Simulation summary

Within r²SCAN, the palladium gallium phosphide Pd5GaP [P4/mmm, No. 123] is found to have an energy of formation of -0.59 eV per atom.